1. Pd$_{2}$Au$_{2}$Zn [I4/mmm, no. 139]: r2SCAN mean density of states in a window of roughly ±0.2 eV centred on E$_{F}$ 0.244 states/eV per atom, Drude ħω_p (rms average over x, y and z) 6.842 eV, basal-plane Drude plasma energy ħω_p 6.898 eV, Drude plasma energy ħω_p along the c axis 6.728 eV, orientationally averaged ρλ figure of merit 11.46 10⁻¹⁶ Ω m², ρλ figure of merit for basal-plane transport 11.30 10⁻¹⁶ Ω m²
2. Pt$_{2}$B [Pnnm, no. 58]: r2SCAN mean density of states in a window of roughly ±0.2 eV centred on E$_{F}$ 0.206 states/eV per atom, polycrystalline shear modulus in the Voigt-Reuss-Hill approximation 62.47 GPa, E$_{Hill}$ 172.5 GPa, VRH Poisson's ratio 0.381, longitudinal wave speed c$_{L}$ in a polycrystal 4.370 km s⁻¹, shear sound speed (polycrystalline) 1.919 km s⁻¹
3. BaRh$_{2}$GeAs [I4mm, no. 107]: HISS+SOC mean density of states in a window of roughly ±0.2 eV centred on E$_{F}$ 0.295 states/eV per atom
4. HfNiZn2 [F-43m]: PBEsol mean density of states in a window of roughly ±0.2 eV centred on E$_{F}$ 0.426 states/eV per atom, average electron speed at the Fermi level 3.983 10⁵ m/s, polycrystalline shear modulus in the Voigt-Reuss-Hill approximation 42.19 GPa, E$_{Hill}$ 115.4 GPa, elastic stiffness constant C$_{11}$ 170.2 GPa, elastic stiffness constant C$_{12}$ 132.3 GPa
5. AuCoSe$_{2}$ [P6$_{3}$/mmc, no. 194]: BLYP+U mean density of states in a window of roughly ±0.2 eV centred on E$_{F}$ 0.089 states/eV per atom
6. In3Zn2Sn [P4/mmm], on the lattice of Mg3Zn2Sn: r2SCAN+SOC mean density of states in a window of roughly ±0.2 eV centred on E$_{F}$ 0.384 states/eV per atom
7. Zr$_{3}$AgZn$_{2}$ [P4/mmm, no. 123]: PBEsol mean density of states in a window of roughly ±0.2 eV centred on E$_{F}$ 0.646 states/eV per atom, polycrystalline shear modulus in the Voigt-Reuss-Hill approximation 29.73 GPa, E$_{Hill}$ 82.28 GPa, elastic stiffness constant C$_{11}$ 133.2 GPa, elastic stiffness constant C$_{12}$ 102.9 GPa, elastic stiffness constant C$_{13}$ 114.7 GPa
8. Ti$_{3}$In [I4/mmm, no. 139]: HSE06 mean density of states in a window of roughly ±0.2 eV centred on E$_{F}$ 0.562 states/eV per atom, average electron speed at the Fermi level 3.838 10⁵ m/s
9. Ti2WMoSi4 [Pmm2]: optB88-vdW mean density of states in a window of roughly ±0.2 eV centred on E$_{F}$ 0.474 states/eV per atom
10. AuLi [I4$_{1}$/amd, no. 141]: r2SCAN+D3(BJ)-ATM mean density of states in a window of roughly ±0.2 eV centred on E$_{F}$ 0.260 states/eV per atom, average electron speed at the Fermi level 9.219 10⁵ m/s
11. La$_{6}$Al$_{2}$O [Fm$\bar{3}$m, no. 225], ε_[110] = +1.5%, uniaxial: WC mean density of states in a window of roughly ±0.2 eV centred on E$_{F}$ 1.051 states/eV per atom
12. TaMoNiPt [Pmmm, no. 47]: SCAN+rVV10 mean density of states in a window of roughly ±0.2 eV centred on E$_{F}$ 0.645 states/eV per atom, average electron speed at the Fermi level 4.071 10⁵ m/s